First-principles data

Within GGA-PBE, the (11-20) surface of GeSiSn2 (R3m, No. 160) (H-capped slab of thickness 8.6 Å) is found to have an electron affinity (EA) of 3.57 eV.
Within GGA-PBEsol, a neutral missing carbon atom (v(C)) in CGe5 (P3m1, No. 156) (supercell size: 24 atoms, chemical potential limit: C-rich) is found to have a formation energy E_f of -2.05 eV.
Co3Fe3O8 (R-3m, No. 166) was studied in GGA-PBEsol, where its DOS within ~0.4 eV of EF equals 0.679 states/eV per atom, its electron spin polarization in an energy window around EF equals -79.53 % and its largest local spin magnetic moment μ_spin equals 3.387 μ_B.
The (11-20) surface of CNNb2 (P3m1, No. 156) (9.8 Å thin film) was studied in GGA-PBEsol, where its γ_surf equals 1.69 J m-2.
The (10-10) surface of CuPtSn2 (P-3m1, No. 164) (10.6 Å thin film) was studied in RPBE (remark: doubtful: it includes the strain energy of another functional's geometry), where its γ_surf equals 0.75 J m-2.
HfRhSi (P-62m, No. 189) was studied in PET-MAD-S 1.6 (machine-learned potential), where its formation enthalpy equals -1.11 eV atom⁻¹.
AsHfNi4P (Cmmm, No. 65) was studied in PET-OMat-S (machine-learned potential), where its polycrystalline shear wave velocity equals 2.695 km s⁻¹ and its θD^el equals 385.4 K.
Within RPBE+D3, NaLiCO3 (C2/m) (remark: doubtful: it includes the strain energy of another functional's geometry) is found to have a formation enthalpy of -1.73 eV atom⁻¹.